Calculated properties

With MACE-MPA-0 (machine-learned potential), we obtain for PtMn3O [P-4m2] (under uniaxial strain of +0.8% in the [110] direction) (remark: doubtful) a strain energy per atom of 0.179 meV atom⁻¹ and a tension-positive uniaxial stress of 0.462 GPa. With GGA-PBE, we obtain for GeSi2N4 [P21/m] (-2% biaxial strain in the (001) plane) a strain energy per atom of 11.93 meV atom⁻¹ and a ⟨σ∥⟩ (tension positive) of -8.566 GPa. Calculations on γ′-Fe4C (uniaxial strain ∥ [110]: +2.4%, transverse dimensions constant) with PET-OMat-S (machine-learned potential) yield a strain energy per atom of 4.483 meV atom⁻¹ and a tension-positive uniaxial stress of 5.517 GPa. With PET-MAD-S 1.6 (machine-learned potential), we obtain for monoclinic In2Ge2O7 (+3.6% biaxial strain in (010), no Poisson relaxation) a strain energy per atom of 33.64 meV atom⁻¹ and a ⟨σ∥⟩ (tension positive) of 10.74 GPa. Calculations on InSc2Y2N5 [R3m] (uniaxial strain ∥ [0001]: -2.25%, transverse dimensions constant) with PET-OMAD-S (machine-learned potential) yield a strain energy per atom of 7.053 meV atom⁻¹ and a tension-positive uniaxial stress of -7.933 GPa. Calculations on ZrGe2SiO8 [C2] (-1.5% biaxial strain in the (001) plane) with GGA-PBE yield a strain energy per atom of 0.582 meV atom⁻¹ and a ⟨σ∥⟩ (tension positive) of -0.344 GPa. Calculations on alpha-Li2O (biaxially strained by +1.2% in the (001) plane) with GGA-PBE yield a strain energy per atom of 1.202 meV atom⁻¹ and a ⟨σ∥⟩ (tension positive) of 2.521 GPa. With PET-MAD-S 1.6 (machine-learned potential), we obtain for Sn3CuAu2 [C2/m] (biaxially strained by +1.5% in the (001) plane) a strain energy per atom of 3.005 meV atom⁻¹ and a ⟨σ∥⟩ (tension positive) of 1.475 GPa.